First-principles data

Mn2GaAl2Ge (P4mm)
functional: LDA
DOS within ~0.2 eV of E<sub>F</sub>: 0.318 states/eV per atom
spin polarization ratio near the Fermi energy: 1.53 %
largest single-site spin moment (m<sub>max</sub>): 1.912 μ_B

NaScF<sub>4</sub> (sodium tetrafluoroscandate) (P-6, no. 174), +2% biaxial strain in the (11-20) plane, other dimensions held
functional: r²SCAN
total energy per atom referenced to zero strain: 5.155 meV per atom
half-trace of the in-plane stress tensor (compression negative): 4.369 GPa

PbGeS<sub>2</sub>Se<sub>2</sub>, 2D form
functional: PBEsol
DOS within ~0.2 eV of E<sub>F</sub>: 0.251 states/eV per atom

Y<sub>2</sub>In<sub>3</sub>N<sub>5</sub> (R-3m, no. 166), on the lattice of Y2Sc3N5
functional: PBEsol
m<sub>h</sub>* (harmonic average over directions): 0.416 m0

NbBi<sub>2</sub>O<sub>6</sub> (Pbca, no. 61), at 5 GPa
functional: PBEsol
DOS within ~0.4 eV of E<sub>F</sub>: 0.382 states/eV per atom

1T-vanadium(IV) sulfide (P-3m1, no. 164)
functional: LDA
DOS within ~0.2 eV of E<sub>F</sub>: 0.815 states/eV per atom
average electron speed at the Fermi level: 2.795 10⁵ m/s
largest single-site spin moment (m<sub>max</sub>): 0.000 μ_B

hexagonal pentatantalum trisilicide (P6<sub>3</sub>/mcm, no. 193)
functional: PBE
calculated E<sub>gap</sub>: 0.0 eV
experiment: band gap 0 eV (hexagonal, metallic, no gap)

Hf3InN4 (Pm-3m)
functional: PBE
Poisson's ratio ν<sub>H</sub> in the Hill approximation: 0.290
v<sub>L</sub> (polycrystal): 5.532 km s⁻¹
polycrystalline shear wave velocity: 3.010 km s⁻¹
elastic Debye temperature θ<sub>D</sub>: 433.8 K